{"formula": "MoSi2 (moly disilicide)", "sg": "I4/mmm, #139", "case": "(001) cleavage through a layer of substitutional Pd on Mo sites, C11b structure, 2.44 Pd per nm² or 1 per 4 primitive cells of the plane, neutral cell, cut between atomic planes 1.33 Å apart, with Si outermost on both sides", "xc": "PBEsol on rescaled r²SCAN geometries", "remark": "not checked against measurements", "change in the rigid work of separation per Pd atom (from the pure crystal's) [eV]": -1.80, "peak traction (in rigid separation, estimated at r2SCAN's peak opening) [GPa]": 32.0, "relative change in the peak traction (from the pure crystal's, estimated at r2SCAN's peak opening) [%]": -10.8}